Task: estimate the BEEF-vdW result for Ge_In in RhCu2In (P4/mmm) (1 in 8) (remark: doubtful: it includes the strain energy of another functional's geometry).
Answer: energy of substitution -0.07 eV

Q: What does PBEsol give for neutral V_In (next to 4 Sb) in In3Al3PSb5 (P3m1) (36-atom cell, from the pure elements) (remark: doubtful: it includes the strain energy of another functional's geometry)?
A: The formation energy E_f is 1.73 eV.

Task: estimate the MACE-MPA-0 (machine-learned potential) result for TiSiC2 (P-4m2).
Answer: E_f -0.12 eV atom⁻¹

Task: estimate the PBEsol result for Ni7GaAs2 (I4/mmm).
Answer: DOS near E_F (about ±0.2 eV) 0.465 states/eV per atom, Hill shear modulus 66.71 GPa, Hill Young's modulus E_H 178.8 GPa, elastic tensor component C11 243.5 GPa, elastic tensor component C12 147.9 GPa and elastic tensor component C13 167.2 GPa

Q: What does vdW-DF-C09 give for Mg4LaIr2 (100) (P42/mnm) (4.2 Å film) (remark: doubtful)?
A: The WF is 2.96 eV.

Task: estimate the PBEsol result for Mn_Ti (site 2 of 2) in HfTi4NbN6 (P4/mmm) (1 in 16).
Answer: unit-cell parameter a 3.045 angstrom, lattice constant c 12.88 angstrom, avg. dopant–NN distance (6 neighbors) 2.193 angstrom and lattice volume change on a per-atom basis 0.166 %

Q: What does r²SCAN give for K4Si2As3P (Cm)?
A: The effective mass of electrons is 0.80 m_e.

Task: estimate the PBEsol result for the (001) surface of FeB-type LaSi (Pnma) (12.0 Å film).
Answer: specific surface energy 1.22 J m-2

Task: estimate the BLYP result for neutral V_Sn (site 3 of 3) in LaTa6Sn6 (P6/mmm) (26-atom cell).
Answer: DOS near E_F (about ±0.4 eV) 0.479 states/eV per atom

Q: What does r2SCAN+SOC give for Ta4SiSe8 (F-43m)?
A: The DOS near E_F (about ±0.4 eV) is 0.510 states/eV per atom.

Q: What does vdW-DF give for the (010) surface of Ca6Zn5Ga (Cmmm) (15.3 Å film)?
A: The WF is 2.02 eV.

Q: What does PET-OMat-S (machine-learned potential) give for a neutral Ge vacancy (site 1 of 14) in SnGe14Si (R3m) (48-atom cell, from the pure elements)?
A: The formation energy E_f is 2.64 eV.

Task: estimate the r2SCAN+rVV10 result for vanadium on the calcium site in tetragonal calcium wolframate (1 in 8).
Answer: net spin magnetization integrated over the cell 3 μB and largest atomic spin magnetic moment 2.338 μB

Q: What does HSE06 give for magnesium carbodiimide (F222)?
A: The calculated bandgap is 5.08 eV.

Task: estimate the HSE06 result for Pd substituting for Cu in SrPt2CuGa (I-4m2) (1 in 5).
Answer: energy of substitution -0.13 eV

Q: What does BEEF-vdW give for the (001) surface of Y3Se2S2 (C2/m) (20.4 Å film) (remark: doubtful: it includes the strain energy of another functional's geometry)?
A: The specific surface energy is 0.51 J m-2.